First-principles data

L11 NiCu (space group R-3m), (10-10) surface, 4.3 Å film
functional: DFT (PBEsol)
mean NN distance: 2.367 Å
distance between the top and bottom atomic planes of the slab: 3.305 Å
minimum interatomic distance: 2.338 Å